First-principles data

Σ17 (530)[001] symmetric tilt grain boundary in C11b MoSi2 by GGA-PBEsol (remark: not checked against measurements) → work of separation of the interface 3.56 J/m2